With HSE06, we obtain for the (110) surface of YAl [Pm-3m] (10.1 Å film) (remark: doubtful) a work function Φ of 3.3 eV.

With r²SCAN, we obtain for the (110) surface plane of Mo2IrCo [No. 123] (film 7.6 angstroms in thickness) a N(E) within ~0.2 eV of E_F of 0.990 states/eV per atom.

With r2SCAN+rVV10+SOC, we obtain for a neutral Au-on-Pd antisite defect (Au_Pd) in PdAuAg4 [No. 12] (supercell of 36 atoms) a N(E) within ~0.4 eV of E_F of 0.280 states/eV per atom.

With PET-MAD-S 1.6 (machine-learned potential), we obtain for the (110) surface plane of Heusler TiPd2Sn [No. 225] (film 6.8 angstroms in thickness) a surface energy per unit area of 1.3 J/m2.

With r2SCAN+SOC, we obtain for the (110) surface plane of BaGa2Si2 [No. 63] (film 11.9 angstroms in thickness) (remark: doubtful) a N(E) within ~0.2 eV of E_F of 0.277 states/eV per atom.

With r²SCAN, we obtain for a neutral O vacancy defect (Vac_O) (next to 5 Ba and 1 La) in Ba3LaO4 [No. 12] (supercell of 32 atoms) a mean radial shift ⟨Δr⟩ of the defect's first neighbours (negative if inward) of 0.089 Å and a displacement d_max of the most displaced host atom of 0.123 Å.

Calculations on a neutral Y vacancy defect (Vac_Y) in YAgHfS4 [No. 74] (supercell of 28 atoms) with r²SCAN yield a mean radial shift ⟨Δr⟩ of the defect's first neighbours (negative if inward) of -0.015 Å and a displacement d_max of the most displaced host atom of 0.168 Å.

With HSE06, we obtain for the (10-10) surface plane of Ni2AgIn [No. 164] (film 14.6 angstroms in thickness) (remark: doubtful: it includes the strain energy of another functional's geometry) a surface energy per unit area of 1.1 J/m2.

With LDA, we obtain for TlAsS2 [No. 2] a harmonic average of the effective mass of holes over crystal directions of 0.528 mₑ.

Calculations on a Fe substitutional on Mn (Fe_Mn) (6-fold site) in Cr3Mn3Te8 [No. 166] (1-in-6 replacement) with HSE06 yield a net spin magnetisation per cell of 45 Bohr magnetons and a largest atomic spin magnetic moment of 4.533 Bohr magnetons.

With r²SCAN, we obtain for a (10-10) film of Fe3Sn (about 9 Å thick, with Ga for the outermost Sn) a N(E) within ~0.2 eV of E_F of 0.638 states/eV per atom, a spin polarisation near the Fermi level of -35.51 % and a largest atomic spin magnetic moment of 2.829 Bohr magnetons.

With MS-B86bl, we obtain for Mg2RhAu [P4/mmm] (remark: doubtful: it includes the strain energy of another functional's geometry) a heat of formation of -0.6 eV per atom.

Calculations on a film, in (010) orientation, of titanium orthosilicate (with a thickness of about 9 Å, orientation given in the ordered crystal's own axes) with r²SCAN yield an electron affinity of 5.4 eV.

Calculations on an Al substitutional on Mo (Al_Mo) in a sheet of molybdenum(IV) telluride (1-in-12 replacement) with r2SCAN+D3(BJ)-ATM yield an electron affinity of 4.8 eV.

With HISS, we obtain for MgCu2SiSe3Te [Cm] a calculated bandgap energy of 2.3 eV.

With HSE06, we obtain for the (010) surface plane of InAl3P2As2 [No. 8] (film 6.0 angstroms in thickness) a surface energy per unit area of 0.9 J/m2.

With PBEsol, we obtain for the (010) surface plane of Mn5Fe [No. 65] (film 10.6 angstroms in thickness) (remark: doubtful) a nearest-neighbor distance averaged over all atoms of 2.420 Å, a film thickness (nucleus to nucleus) of 8.693 Å and a minimum distance between any two atoms of 2.394 Å.

With HISS, we obtain for the (10-10) surface plane of Sc6MnAs2 [No. 189] (film 12.5 angstroms in thickness) a calculated bandgap energy of 0.0 eV.

With PET-OMat-S (machine-learned potential), we obtain for Hf2Ni2Au [No. 127] a volume of 16 Å3/atom.

Calculations on the neutral S self-interstitial (S_i) in Nb2CuCS2 [No. 156] (24-atom host supercell, chemical potentials taken from the elemental phases) with r²SCAN yield an E_f of 3.0 eV.

With MS-B86bl, we obtain for a S substitutional on Se (S_Se) (next to 1 Mg and 3 Sc) in MgYSc4Se8 [No. 160] (1-in-16 replacement) (remark: doubtful: it includes the strain energy of another functional's geometry) a substitution energy of -0.3 eV.

Calculations on an As substitutional on Se (As_Se) in AuGaSe2 [No. 84] (1-in-16 replacement) with r²SCAN yield a substitution energy of 1.8 eV.

With SevenNet-0 (machine-learned potential), we obtain for a neutral In-on-Se antisite defect (In_Se) in In4Sb3Se [No. 121] (32-atom host supercell, chemical potentials taken from the elemental phases) an E_f of 1.4 eV.

Calculations on a Zn substitutional on Al (Zn_Al) (site 1 of 2) in TiCoAl [No. 194] (1-in-12 replacement) with r²SCAN yield a lattice constant a of 4.174 Å, a cell length c of 10.68 Å, a doped-site bond distance d_avg, averaged over the 14 nearest neighbours of 2.726 Å and a relative change in volume per atom of -0.180 %.